Crystal, Symmetry, Theory, Calculated band gap [eV]
LiAgNb₂O₆, "R3, No. 146", DSH, 4.8
antiperovskite Ni₃ZnC, -, HISS, 0.0